{"compound": "Li2PdCl4", "space_group": "Cmce, no. 64", "method": "HSE06 hybrid DFT", "net magnetic moment μ [Bohr magnetons per atom]": 0.00}
{"compound": "ε-Fe5Al8", "method": "r2SCAN meta-GGA", "volume [Å³ per atom]": 13.0}
{"compound": "potassium tetrafluoromanganate(III)", "space_group": "C2/c, no. 15", "system": "element: K", "method": "r²SCAN+U", "average potassium binding energy Eb [eV per atom]": 5.89, "average voltage for full K extraction [V]": 5.89, "K-induced volumetric strain with respect to the empty framework [%]": 26.3, "energy above competing phases after complete K removal [meV atom⁻¹]": 54, "V_avg for complete K removal [V]": 5.89}
{"compound": "La3BiSe3", "space_group": "C2", "method": "HSE06 hybrid DFT", "calculated energy gap [eV]": 0.69}
{"compound": "Rh3Ga", "space_group": "P6_3/mmc, no. 194", "method": "DFT (PBE)", "volume [Å³ per atom]": 14.2}
{"compound": "Ni2FeGe", "space_group": "Fm-3m, no. 225", "method": "r2SCAN meta-GGA", "density ρ [g/cm^3]": 8.77, "formation energy with respect to competing phases [meV atom⁻¹]": 59, "E_coh [eV per atom]": 4.61, "total density of states (TDOS) at EF [per eV per atom]": 0.43}
{"compound": "YNi4Hg", "space_group": "F-43m, no. 216", "method": "r2SCAN meta-GGA", "remark": "the magnetic order is undecided", "maximum local magnetic moment [μ_B]": 0.23, "magnetisation μ0M [T]": 0.10, "abs(P(EF)) [%]": 36, "lowest energy among non-FM spin configurations, referenced to FM [meV per magnetic atom]": 3}
{"compound": "TiCuGa", "space_group": "P63/mmc", "system": "no spin", "method": "r2SCAN meta-GGA", "volume [Å³ per atom]": 14.3}
{"compound": "ScHf2Ni9", "space_group": "R-3m, no. 166", "method": "r2SCAN meta-GGA", "density ρ [g/cm^3]": 10.28, "formation energy with respect to competing phases [meV atom⁻¹]": 10, "E_coh [eV per atom]": 5.34, "total density of states (TDOS) at EF [per eV per atom]": 0.58}
{"compound": "Gd2CSe", "space_group": "R-3m, no. 166", "method": "DFT (PBE)", "maximum local magnetic moment [μ_B]": 6.88, "magnetisation μ0M [T]": 0.00, "abs(P(EF)) [%]": 34, "lowest energy among non-FM spin configurations, referenced to FM [meV per magnetic atom]": -2.1}
{"compound": "FeAu2(CN)4", "space_group": "C2/m, no. 12", "method": "r2SCAN meta-GGA", "density ρ [g/cm^3]": 5.16, "formation energy with respect to competing phases [meV atom⁻¹]": 360, "E_coh [eV per atom]": 5.23}
{"compound": "SrMgSiSe4", "space_group": "Ama2, no. 40", "method": "DFT (PBE)", "E_form [eV per atom]": -1.17}
{"compound": "lithiophilite (lithium manganese phosphate)", "method": "r²SCAN+U", "net magnetic moment μ [Bohr magnetons per atom]": 0.00}
{"compound": "KBi2OF5", "space_group": "Cccm", "method": "DFT (PBE)", "net magnetic moment μ [Bohr magnetons per atom]": 0.00}
{"compound": "NaBiZnO4", "space_group": "Pc", "method": "r2SCAN meta-GGA", "E_form [eV per atom]": -1.25}
{"compound": "ScZr2ICl6", "space_group": "P312, no. 149", "method": "r²SCAN+rVV10", "E_form [eV per atom]": -2.03}
{"compound": "CaAc2HfO6", "space_group": "R3, no. 146", "method": "HSE06 hybrid DFT", "calculated energy gap [eV]": 5.72}
{"compound": "BaCu6O8", "space_group": "Cmmm, no. 65", "method": "r2SCAN meta-GGA", "volume [Å³ per atom]": 12.5}
{"compound": "LiMg2H5", "space_group": "Cmcm, no. 63", "method": "r2SCAN meta-GGA", "E_form [eV per atom]": -0.29}
{"compound": "BaSr3SiI4", "space_group": "C2/m", "method": "HSE06 hybrid DFT", "calculated minimum direct energy gap [eV]": 0.78}
{"compound": "MnOF2", "space_group": "P6/mmm, no. 191", "method": "r²SCAN+U", "maximum local magnetic moment [μ_B]": 2.86, "magnetisation μ0M [T]": 0.61, "abs(P(EF)) [%]": 100, "lowest energy among non-FM spin configurations, referenced to FM [meV per magnetic atom]": 47}
{"compound": "FeCoOsSi", "space_group": "F-43m, no. 216", "method": "r2SCAN meta-GGA", "net magnetic moment μ [Bohr magnetons per atom]": 1.25}
{"compound": "Ni3Be", "space_group": "Pm-3m", "method": "r2SCAN meta-GGA", "E_form [eV per atom]": -0.15}
{"compound": "Mn5Co8Ge3", "space_group": "I4/mmm", "method": "r2SCAN meta-GGA", "volume [Å³ per atom]": 11.5}